| Compound | Space group | Theory | Result |
|---|---|---|---|
| intermetallic TiNbCo | Cmcm, #63 | DFT (r2SCAN) | interband imaginary permittivity ε″ at 0.5 eV 52; interband imaginary permittivity ε″ at 0.75 eV 37; interband imaginary permittivity ε″ at 1 eV 36; interband imaginary permittivity ε″ at 1.25 eV 34; interband imaginary permittivity ε″ at 1.5 eV 38; interband imaginary permittivity ε″ at 2 eV 33 |
| LaBiO3 (lanthanum bismuth oxide) | Pnma, #62 | r2SCAN shifted to the HSE06 gap | direct optical absorption onset E_onset at 1 μm⁻¹ 4.28 eV; computed onset energy in excess of the band gap Eg 0.43 eV; direct optical absorption onset E_onset at 10 μm⁻¹ 4.46 eV; direct optical absorption coefficient α at λ = 589 nm 0.00 per μm; maximum theoretical PV efficiency for a 0.5-micrometer-thick absorber (direct absorption only) 0.0 % |
| intermetallic Ti5MnRu6 | Immm, #71 | DFT (r2SCAN) | plasma frequency ωp 3.90 eV; RMS Fermi velocity 3.96 ×10⁵ m/s; ρ0λ product 16.0 ×10⁻¹⁶ Ω m²; minimum unscreened plasma frequency 3.68 eV; maximum plasma energy ħω_p 4.01 eV; ρ0λ along the best axis 14.5 ×10⁻¹⁶ Ω m² |
| RbCuCdO2 (rubidium copper cadmium oxide) | P2/c, #13 | r2SCAN shifted to the HSE06 gap | direct optical absorption onset E_onset at 1 μm⁻¹ 3.25 eV; computed onset energy in excess of the band gap Eg 0.49 eV; direct optical absorption onset E_onset at 10 μm⁻¹ 4.34 eV; direct optical absorption coefficient α at λ = 589 nm 0.00 per μm; maximum theoretical PV efficiency for a 0.5-micrometer-thick absorber (direct absorption only) 2.4 % |
| CaSi(PO4)2 | C2/m | DFT (r2SCAN) | cell volume per atom 11.0 A^3/atom |
| CdBeS2 (cadmium beryllium sulfide) | P-4m2, #115 | DFT (r2SCAN) | EFG tensor eigenvalue Vzz for S -3.52 ×10²¹ V/m²; ηQ(S) 0.31; magnitude of e²qQ/h at the S site 5.90 MHz; maximum sulfur nuclear quadrupole resonance (NQR) frequency 3.00 MHz |
| Ag2Te2S5 | Ima2, #46 | r2SCAN+rVV10 | elastic tensor component C11 56.8 GPa; elastic tensor component C12 37.5 GPa; elastic tensor component C13 14.3 GPa; elastic tensor component C22 61.0 GPa; elastic tensor component C23 17.7 GPa; elastic tensor component C33 32.9 GPa |
| BaZn2B2O6 | P212121, #19 | r2SCAN shifted to the HSE06 gap | n(0) 1.71; high-frequency dielectric constant 2.93; refractive index at 589 nm 1.73; long-wavelength Δn 0.029; birefringence value (Δn) at λ = 589 nm 0.031; Abbe number 57 |